First-principles data

HfBe₁₂ [I4/mmm]; r2SCAN; volumetric mass density 4.10 g/cm^3; decomposition energy ΔEd (compound minus competing phases) 29 meV atom⁻¹; cohesive energy of the solid 4.16 eV per atom; total DOS at the Fermi energy 0.19 per eV per atom
CaRu2P2 [I4/mmm]; r2SCAN; minimum over directions of the r2SCAN phonon-limited resistivity ρ at 300 K 16.57 micro-ohm cm; resistivity anisotropy ρ_max/ρ_min (r2SCAN) 1.32; phonon-limited resistivity at 77 K from the Ziman formula (r2SCAN) 2.86 micro-ohm cm; r2SCAN relative temperature coefficient of the electron-phonon resistivity, d(ln ρ)/dT, at 300 K 0.38 % per K; Drude transport lifetime τtr at T = 300 K 14.1 fs; r2SCAN plasma frequency 4.20 eV